DFT results

formula	space group	system	method	remark	result
the gas-phase dissociation GeCl(NH2)3 → Ge(NH2)3 + Cl	-	-	PBE0-D3(BJ)//ωB97X-D3(BJ)	not checked against measurements	BDE(0 K) 4.20 eV
wurtzite-structure AlN with an overall cation-site B fraction of 25% and the dopants filling adjacent cation layers along c in turn	-	stress-free, Al36B12N48 cell, lowest unconstrained path found for polarization reversal in 48 formula units	HSE06 on r2SCAN+rVV10 geometries	-	calculated band-gap energy (at the transition state) 4.8 eV
Si(100)-(2×1) with one OH and one H coadsorbed on each dimer in a non-alternating arrangement along the row	-	C atom (in C11H24N3Zr; bonded to 3 H and N; C-N 1.47 Å; one of 4 alike) of reacted ZrCp(NMe2)3 (turned into C11H24N3Zr (with H from the slab, on O)), coverage 0.85 per nm²	r2SCAN on r2SCAN+rVV10 geometries	other products may be lower	ground-state Bader charge of C 0.31 e; C Bader charge (core-hole state, incl. hole charge) -0.78 e; Bader electrons gained by the adsorbate upon core-hole creation (overestimates the charge transfer) 0.09; peak-to-peak variation of the initial-state carbon 1s shift among like atoms 0.30 eV
single gas-phase pair of neutral Sr and Y atoms	-	lowest electronic state found, classical scattering by the repulsive part of the potential, by centre-of-mass energy	scalar-relativistic LDA	not checked against measurements	transport cross section at 100 eV 5.10 Å²; transport cross section at 300 eV 3.11 Å²; transport cross section at 1000 eV 1.61 Å²; transport cross section at 3000 eV 0.838 Å²
reaction NH* + O* → OH* + N* on N-terminated ε-TaN(10-11)	-	-	optB88-vdW//rev-vdW-DF2	not checked against measurements	reaction energy at infinite separation of the adsorbed species 1.07 eV
a-InGaO (In:Ga = 1:2)	-	O atom (bonded to 3 In and 1 Ga at 1.94 to 2.27 Å), defect-free, quenched sample 2	HSE06 on r2SCAN geometries	such values missed their lab check; a learned potential made the glass	¹⁷O C_Q -2.25 MHz
amorphous form of Ga2O3	-	O atom (neighbours Ga at 1.82 Å (which has 5 O), Ga at 1.84 Å (4 O), Ga at 1.89 Å (4 O); 3.07 Å from the defect) at an O vacancy (charge +2; the missing O was bonded to 3 Ga; nearest metals Ga at 2.2 Å, Ga at 2.4 Å, Ga at 2.7 Å, Ga at 3.4 Å and Ga at 3.5 Å)	LAK with a full core hole on r2SCAN geometries	such values missed their lab check; a learned potential made the glass	defect-induced shift of the same atom's O K-edge onset -0.27 eV; centre-of-gravity shift of the O K-edge absorption spectrum with respect to the same atom in the defect-free cell -0.04 eV
amorphous Si3N4 with 4.3 NH2 and 4.3 NH per nm²	-	Ta atom (bonded to 5 Cl, and to N of the surface) of intact adsorbed TaCl5, coverage 0.86 per nm²	r2SCAN ΔSCF on r2SCAN+rVV10 geometries	not checked against measurements; one small patch, and a learned potential made the glass; the surface is metastable, as it has a lower form; a bond of the surface opens; less sure for a transition metal in a compound	Ta 4f7/2 initial-state shift vs. Ta bound to 5 Cl in TaCl5(g) -2.10 eV
cubic MgO	Fm-3m	lithium incorporated on the magnesium sublattice, charge -1, no free-carrier scattering, 1e20 defects/cm³	HSE06 (partly with r2SCAN force constants) + T-matrix and Boltzmann transport	the same calculation in r2SCAN missed its lab check on dopants that give free carriers; the defect's scattering is probably a little low	average phonon-defect scattering rate at 2 THz due to force-constant changes only 0.10 ns⁻¹; average phonon-defect scattering rate at 3 THz due to force-constant changes only 0.96 ns⁻¹; average phonon-defect scattering rate at 4 THz due to force-constant changes only 14 ns⁻¹; average phonon-defect scattering rate at 6 THz due to force-constant changes only 50 ns⁻¹; average phonon-defect scattering rate at 8 THz due to force-constant changes only 46 ns⁻¹; average phonon-defect scattering rate at 12 THz due to force-constant changes only 92 ns⁻¹
HCOOH* → COOH* + H* on W(110)	-	-	RPBE//rev-vdW-DF2	not checked against measurements	reaction energy at infinite separation of the adsorbed species -0.58 eV
Br adlayer on the mixed Hf/N-terminated HfN(100) surface	-	1.03 nm² cell	optB88-vdW//rev-vdW-DF2	not checked against measurements; the program warned about an electronic state	adsorbate formation energy averaged over the layer, 8.8 nm⁻², with the chemical potential set by Br2(g) -2.58 eV
hexagonal WSe2 (2H, P63/mmc) with 12.5% Nb occupancy of the W site (2.0×10²¹ Nb atoms/cm³)	-	bulk layered crystal, periodic array of neutral dopants, at the undoped r2SCAN+rVV10 lattice, no spin-orbit coupling	LAK on r2SCAN+rVV10 geometries	the same calculation in HSE06 missed its lab check; the sampled k-points may miss some valleys	optical effective mass of the undoped host with the same number of holes in a jellium background 0.886 m_e; bare plasma frequency ωp of the pristine host at equal hole density in a uniform neutralising background 1.77 eV
polar orthorhombic (Pca21) ZrO2 with La on 6.25% of the cation sites and compensating vacancies on 1.56% of the O sites	-	(111) film at +1% biaxial strain, one quasi-random Zr30La2O63 cell, single domain, axis 1 the long one and 3 along the polarization as counted from fluorite	DFT (r2SCAN)	not checked against measurements	piezoelectric stress coefficient e33 -1.44 C/m2; piezoelectric stress coefficient e31 -2.45 C/m2; piezoelectric stress coefficient e32 -2.08 C/m2; piezoelectric stress coefficient e15 -0.42 C/m2; piezoelectric stress coefficient e24 0.67 C/m2
the aqueous cleavage of the B-N bond of B(OH)2-NHBH2 (a cluster model of boron nitride) by water	-	3 further explicit waters, in pure water, associative path	B3LYP-D4/C-PCM	this method missed its lab check; a lower path may exist	Gibbs free energy rise ΔG (25 °C, between the two barrier-defining points of ωB97M-V) 103.8 kJ mol⁻¹
interstitial H near the Al2O3/GaN(0001) interface	-	3.7 Å into the amorphous Al2O3 from interface 1, the Ga face, (0001), of GaN against Al2O3, bonded to 1 O at charge +1, bonded to 2 Al at charge -1	TASK	one site in one model; shallow levels aren't counted; its depth differs with its charge	charge state with minimum formation energy at the GaN VBM 1 e; stable defect charge state at EF = EC of GaN -1 e
Al-terminated D022 Al3Ti(101) with a flat, clean surface	-	cut with its top layer 0.87 Å above the next (Ti) layer, primitive surface cell	DFT (r2SCAN)	-	Δd12/d12 -14.5 %
amorphous InGaZnO4 bearing 6.9 OH groups per square nanometer	-	Cl atom (bonded to In of the surface; accepting an H bond from O) of reacted SiMe3Cl (split into C3H9Si (on O) and Cl (on In)), coverage 0.86 per nm²	r2SCAN ΔSCF on r2SCAN+rVV10 geometries	its lab check passed, but had no case like this; one small patch, and a learned potential made the glass; the surface is metastable, as it has a lower form; other products may be lower	chlorine 2p3/2 ionisation energy referred to the adsorbate-free surface's vacuum level after calibration against a single measured line 203.58 eV
parallel bilayer of GaSe-type AlTe on InSe sliding from AbbA BccB to AbbA CaaC stacking	-	sites lettered from the bottom, anions in capitals, strained to a common lattice	DFT-LDA	not checked against measurements	a 3.989 angstrom; change in the electrostatic potential offset (upper vacuum plateau minus lower) 46.1 mV; switchable 2D polarisation (half the magnitude of the change in vertical dipole per unit area) 0.204 pC/m; sliding barrier (out of AbbA BccB stacking) 21.13 meV per unit cell; sliding barrier per area (out of AbbA BccB stacking) 1.534 meV/Å²; sliding barrier (out of AbbA CaaC stacking) 19.08 meV per unit cell
a shorted capacitor of wurtzite Al0.67Sc0.33N (0001) between Al(111) electrodes	-	8 cation planes thick, ordered alloy with zigzag chains of the rarer cation, fcc Al strained to fit the film, abrupt single-domain model, with 1/3 N added for each outermost cation at its top interface	LDA on r2SCAN+rVV10 geometries	not checked against measurements; an electrode reconstructed	interface-averaged electron Schottky barrier in the up-polarized state minus that in the down-polarized state -0.10 eV; Eup − E_down per unit area 0.08 J/m^2
neutral La atom interacting with a second neutral La atom in vacuum	-	lowest electronic state found, head-on collision, by centre-of-mass energy	scalar-relativistic ωB97M-V	not checked against measurements	distance of closest approach r0 at E = 1 eV 2.136 angstrom; distance of closest approach r0 at E = 3 eV 2.054 angstrom; distance of closest approach r0 at E = 10 eV 1.878 angstrom; distance of closest approach r0 at E = 30 eV 1.640 angstrom; distance of closest approach r0 at E = 100 eV 1.332 angstrom; distance of closest approach r0 at E = 300 eV 1.024 angstrom
amorphous HfO2 bearing 6.7 OH groups per square nanometer	-	Xe atom (bonded to 2 F) of intact adsorbed XeF2, coverage 0.84 per nm²	r2SCAN+rVV10	one small patch, and a learned potential made the glass; at best metastable, as a reacted form is lower	length of the shortest xenon–fluorine bond 1.99 angstrom; longest Xe–F bond length 2.04 angstrom; z − z(top heavy atom of the adsorbate-free surface) -0.2 angstrom
wurtzite AlN(0001) film sandwiched between O-terminated IrO2(101) electrodes under short-circuit conditions	-	8 cation planes thick, rutile IrO2 strained to fit the film, single domain	PBEsol on r2SCAN+rVV10 geometries	the same calculation in HSE06 missed its lab check; an electrode reconstructed; an interface reacted	φBn at the interface where P points from the electrode into the film 2.84 eV; electron barrier Φe at the interface with positive bound polarization charge 2.51 eV; EF − EV at the interface that the polarisation points away from 1.37 eV; φBp at the interface where P points from the film into the electrode 1.69 eV
gaseous AlCl(OtBu)	-	name: (tert-butoxo)chloroaluminium	ωB97X-D3(BJ)	-	ZPVE 3.491 eV
amorphous SiO2 with 4.1 OH per nm²	-	MoO2Cl2 adsorbed on a full inhibitor layer of ethanol (bound by EtOH + OH* → C2H5O* + H2O; 3.4 per nm²), 1.45 nm² cell	r2SCAN+rVV10	not checked against measurements; one patch of a glass that a learned potential made; the slab has a lower form	adsorption energy for molecular (undissociated) adsorption, negative if favourable -0.57 eV